DFT results

K8Ag4InAl3As8 (P-42m) by r2SCAN+rVV10 -> volume 24.9 Å^3/atom
SrLa2C6 (P21) by strained cells' stresses (r2SCAN) -> longitudinal elastic constant supplied to AMSET 142 GPa
Sn2SbAs3 (Imm2), (011) surface by r2SCAN+rVV10 -> surface energy σ 0.57 J m-2
Be3BrCl5 (Pna21) by HSE06+D3 -> computed minimum direct band gap 7.53 eV, theoretical density 2.34 g/cm^3, E_compound − E_competing phases 13 meV/atom
thallium bismuth selenide (P-3m1) by r2SCAN+rVV10 -> shear elastic modulus 19 GPa, elastic modulus (E) 51 GPa
Rb3SbF6 (P21/c) by r2SCAN+rVV10 -> magnetic moment per atom 0.00 μB per atom
UAu2Sn (I4/mmm) by DFT (r2SCAN) -> formation energy from the elements -0.44 eV/atom
(2-1-16)-oriented silver niobate surface (R-3) by DFT (r2SCAN) -> surface energy σ 0.65 J m-2
CaHf2N3 (C2/m) by DFT (r2SCAN) -> shear elastic modulus 166 GPa, elastic modulus (E) 396 GPa
RbBC4N4 (I41/a) by MPB, on r2SCAN with the gap of HSE06 -> short-wavelength limit of anomalous group-velocity dispersion in a waveguide 861 nm
KAg3Au2 (P6/mmm) by DFT (r2SCAN) -> theoretical density 9.65 g/cm^3, E_compound − E_competing phases 27 meV/atom, cohesion energy 2.85 eV/atom, total DOS at the Fermi energy 0.22 per eV per atom
palladium diselenide (C2/c) by hybrid DFT (HSE06) -> computed electronic band gap 0.90 eV; vs observed: PdSe2 (orthorhombic, Pbca): band gap 0.4 eV (polycrystal, thermal gap, p-type)
Tl2Sb2O(PO4)2 (P21212) by DFT (r2SCAN) -> theoretical density 5.31 g/cm^3, E_compound − E_competing phases 27 meV/atom, cohesion energy 4.58 eV/atom
(0001)-oriented Hf3C2O surface (P-3m1) by DFT (r2SCAN) -> electron work function 4.33 eV
LaPrTe2 (R-3m) by r2SCAN+rVV10 -> K0 62 GPa
half-Heusler titanium nickel tin by AMSET without the carriers' screening of phonons (r2SCAN's bands fitted to HSE06's, with spin-orbit coupling) -> μn at 600 K from AMSET 82 cm²/Vs, (S²σ)_max (n-type, T = 600 K, AMSET) 75.1 μW/(cm K²), Seebeck coefficient calculated with AMSET at 600 K and an electron concentration of 10¹⁹ cm⁻³ -434 μV K⁻¹, peak n-type ZT at 600 K with an assumed lattice thermal conductivity 1.77, electron mobility μe at 600 K along the second-highest-mobility axis (AMSET) 82 cm²/Vs, Fröhlich scattering rate for electrons in the pristine material at 600 K 32.6 per ps
(311)-oriented PdCdAs surface (F-43m) by DFT (r2SCAN) -> surface energy σ 0.64 J m-2
Zn4BeO5 (Imm2) by DFT (r2SCAN) -> magnetic moment per atom 0.00 μB per atom
Li2Be2AsP (P4/nmm) by DFT (r2SCAN) -> formation energy from the elements -0.62 eV/atom
Ca4MgAl10C10 (C2/m), wavelength: 405, thickness: 400, diameter: 20, bias: 0.8, gap: HSE06, bands: semilocal, shift: 0.094 by a photodiode's simulation (drift-diffusion from r2SCAN and HSE06, with an input set by hand) (remark: with an input set by hand) -> bandwidth (BW) as a photodiode 18.64 GHz, photodiode quantum efficiency (QE) at 405 nm 82 %, efficiency-bandwidth product 15.25 GHz, photocurrent density at saturation 7058.5 A/cm²
Ti4Ta3C4N3 (R-3m) by DFT (r2SCAN) -> K0 305 GPa
FeGaRh2O6 (R3) by r2SCAN+U -> K0 236 GPa
Y3RuO (Pnma) by DFT (r2SCAN) -> magnetic moment per atom 0.00 μB per atom
FrPaO3 (Pm-3m) by hybrid DFT (HSE06) -> computed minimum direct band gap 4.65 eV
AcCdPO (R-3m) by DFT (r2SCAN) -> lattice contribution to the thermal conductivity along a at 300 K (Boltzmann transport, r2SCAN functional) 6.92 W m⁻¹ K⁻¹, b-axis lattice thermal conductivity at 300 K from the Boltzmann transport equation with r2SCAN 6.92 W m⁻¹ K⁻¹, c-axis lattice thermal conductivity at 300 K from the Boltzmann transport equation with r2SCAN 4.28 W m⁻¹ K⁻¹, phonon mean-free-path at a normalised accumulated thermal conductivity of 0.5 at 300 K (Peierls–Boltzmann equation, r²SCAN) 84.8 nm, κL (avg., isotopically pure, 300 K, r2SCAN-BTE) 6.11 W m⁻¹ K⁻¹, four-phonon scattering fraction for heat-carrying modes at 300 K from the Boltzmann transport equation with r2SCAN 8.1 %
Cr4C3N (Pmm2) by DFT (r2SCAN) -> volume 8.1 Å^3/atom
CsSiAsTe (P63mc) by DFT (r2SCAN) -> shear elastic modulus 14 GPa, elastic modulus (E) 35 GPa
TiGe3O8 (Immm) by DFT (r2SCAN) -> formation energy from the elements -2.16 eV/atom
cerium oxyselenide (I4/mmm) by DFT (r2SCAN) -> volume 19.8 Å^3/atom
AuInO2 (R-3m), temperature: 300, mass of: Au, mass: 63.5 by Boltzmann equation in r2SCAN+rVV10, with Au's mass set to 63.5 -> directionally averaged κL at 300 K from the r2SCAN phonon BTE with one element's mass altered 27.11 W m⁻¹ K⁻¹, lattice thermal conductivity along the most conductive direction at 300 K (BTE, r2SCAN, atomic mass of one element changed) 37.15 W m⁻¹ K⁻¹, lattice thermal conductivity along the least conductive direction at 300 K (BTE, r2SCAN, one element's atomic mass modified) 22.10 W m⁻¹ K⁻¹, ratio of maximum to minimum directional lattice thermal conductivity at 300 K from the Boltzmann transport equation with r2SCAN and an altered atomic mass for one element 1.68, κ_lat (avg., isotopically pure, 300 K, r2SCAN-BTE, mass of one element modified) 27.16 W m⁻¹ K⁻¹, average phonon linewidth-to-frequency ratio at 300 K from the r2SCAN Boltzmann transport equation with the mass of one element modified 1.05 %
Al2Ge3O9 (P2/m) by hybrid DFT (HSE06) -> computed minimum direct band gap 3.50 eV, bandgap calculated with spin–orbit coupling (SOC) 3.50 eV, theoretical density 4.67 g/cm^3, E_compound − E_competing phases 58 meV/atom
Sc6MoO12 (R-3) by hybrid DFT (HSE06) -> computed electronic band gap 3.80 eV